First-principles data

monoclinic Ni(NH3)2Br2 [C2/m]
functional: r²SCAN+U+rVV10
elastic constant C11: 31.6 GPa
elastic constant C12: 19.4 GPa
elastic constant C13: 14.6 GPa
elastic constant C22: 28.8 GPa
elastic constant C23: 15.4 GPa
elastic constant C33: 53.0 GPa

monoclinic Y8CoIr2 [C2/m]
functional: DFT (r2SCAN)
elastic constant C11: 104 GPa
elastic constant C12: 46.6 GPa
elastic constant C13: 41.7 GPa
elastic constant C22: 82.2 GPa
elastic constant C23: 36.1 GPa
elastic constant C33: 83.8 GPa

monoclinic AuGeSb [C2]
functional: r²SCAN+rVV10
elastic constant C11: 62.2 GPa
elastic constant C12: 44.9 GPa
elastic constant C13: 58.3 GPa
elastic constant C22: 192 GPa
elastic constant C23: 64.5 GPa
elastic constant C33: 140 GPa

triclinic C11H15N3O5 [P-1]
functional: r²SCAN+rVV10
elastic constant C44: 5.6 GPa
elastic constant C55: 7.1 GPa
elastic constant C66: 5.0 GPa
elastic constant C14: 1.1 GPa
elastic constant C15: -2.9 GPa
elastic constant C16: -1.7 GPa

orthorhombic CsCe2Br7 [Pnma]
functional: r²SCAN+U
elastic constant C44: 7.5 GPa
elastic constant C55: 4.8 GPa
elastic constant C66: 1.4 GPa

orthorhombic Ni3Ir2Ga3 [Cmmm]
functional: DFT (r2SCAN)
elastic constant C44: 116 GPa
elastic constant C55: 108 GPa
elastic constant C66: 100 GPa

MoPt [Pmma]
functional: DFT (r2SCAN)
elastic constant C44: 132 GPa
elastic constant C55: 137 GPa
elastic constant C66: 119 GPa

hexagonal CaGaGe [P6_3/mmc]
functional: DFT (r2SCAN)
elastic constant C11: 129 GPa
elastic constant C12: 35.1 GPa
elastic constant C13: 34.8 GPa
elastic constant C33: 58.8 GPa
elastic constant C44: 43.2 GPa

α-CdSO4 [Pmn2_1]
functional: DFT (r2SCAN)
elastic constant C44: 39.8 GPa
elastic constant C55: 23.3 GPa
elastic constant C66: 22.2 GPa

monoclinic Ag2Zn3Al7 [P2/m]
functional: DFT (r2SCAN)
elastic constant C44: 43.2 GPa
elastic constant C55: 17.1 GPa
elastic constant C66: 28.6 GPa
elastic constant C15: 1.2 GPa
elastic constant C25: 11.8 GPa
elastic constant C35: 8.6 GPa

CoTi3Se6 [R-3]
functional: DFT (r2SCAN)
elastic constant C11: 134 GPa
elastic constant C12: 28.8 GPa
elastic constant C13: 30.7 GPa
elastic constant C33: 98.0 GPa
elastic constant C44: 41.5 GPa
elastic constant C14: -0.4 GPa

IrPdSi2 [Pmc21]
functional: DFT (r2SCAN)
elastic constant C11: 229 GPa
elastic constant C12: 161 GPa
elastic constant C13: 146 GPa
elastic constant C22: 315 GPa
elastic constant C23: 111 GPa
elastic constant C33: 384 GPa